DFT results

We ran r2SCAN on the (001) facet of tetragonal Mg2AgSn (P4/mmm) (terminated by Mg over Ag) and found that its work function Φ is 3.2 eV.

We ran r2SCAN with HSE06 band edges on the hydrogen interstitial in tetragonal ordered Zr0.75Ti0.25O2 (I-42m) (in the growth limit that most favours this defect) and found that its defect formation energy ΔHD,q (q = +1, EF = EV) is -1.76 eV and its defect formation energy ΔHD,q (q = -1, EF = EV) is 6.24 eV.

We ran HSE06 on the (10-10) facet of trigonal Hf2N2S (P-3m1) (terminated by a half-occupied layer of S over HfN, from the bulk band edges) and found that its valence band maximum below the vacuum level is 6.2 eV.

We ran r2SCAN on migration of the nitrogen interstitial in rhombohedral yttrium oxide fluoride (q = -3) (remark: In r2SCAN a form with the displaced host atom further from the guest, or the host further rearranged, lies up to 0.5 eV below the lowest compact form; In r2SCAN the search met a form with two or more host atoms on other elements' sites, 1.3 eV under the path's top) and found that its migration barrier in the (0 0 1) plane is 2.26 eV and its upper-bound migration barrier for 3D percolation is 2.98 eV.